DFT results

At the RPBE ΔSCF on r2SCAN+rVV10 geometries level, a surface Ta atom (bonded to 5 N, and to O of the adsorbate; 0.5 Å below the adsorbate-free surface's top heavy atom) beside reacted H2O (split into OH (on Ta) and H (on N)) on bare cubic TaN(100), distorted (coverage 0.65 per nm²) (remark: its lab check passed, but had no case like this; the thin slab distorts; the surface is metastable, as it has a lower form; the slab is probably too thin, so it may be 0.4 eV off; its calibration, in a metal, may not carry over; other products may be lower) shows a Ta 4f7/2 core-level binding energy relative to E<sub>F</sub> (calibrated against one experimental peak) of 24.28 eV.